First-principles data

TaMoO5 in P4/nmm by mBEEF → average DOS within approximately ±0.4 eV of the Fermi level 0.378 states/eV per atom
Al₂MoTi₃ in Cmmm, (100)-plane biaxial strain: -3% by PBEsol → average DOS within approximately ±0.4 eV of the Fermi level 0.628 states/eV per atom, total energy per atom referenced to zero strain 28.91 meV per atom, average in-plane normal stress (+ tensile, − compressive) -10.04 GPa
Pt₃Mn in P4/mmm, (001)-plane biaxial strain: +0.8% by v2-sregTM → average DOS within approximately ±0.4 eV of the Fermi level 0.863 states/eV per atom, maximum spin magnetic moment on a single atom 3.460 μB [measured: unstrained Pt3Mn (phase not stated): ordered moment = 3.6 μB (for Mn, 77 K, atomically ordered)]
HfZr6N7 in R-3m, at 6 GPa by r2SCAN → average DOS within approximately ±0.4 eV of the Fermi level 0.315 states/eV per atom
simple hexagonal elemental silicon, initial structure: P6/mmm by HSE06 → average DOS within approximately ±0.4 eV of the Fermi level 0.297 states/eV per atom
AuFe₈ in Immm, ferromagnetic by HSE03 → average DOS within approximately ±0.4 eV of the Fermi level 0.446 states/eV per atom, spin polarization near the Fermi level -52.47 %, maximum spin magnetic moment on a single atom 3.092 μB
Al₁₂Pt₃Co in P4/mmm by SCAN → average DOS within approximately ±0.4 eV of the Fermi level 0.387 states/eV per atom
Rh₂MoTa in P4/mmm, P = 7.5 GPa by TASK → average DOS within approximately ±0.4 eV of the Fermi level 0.627 states/eV per atom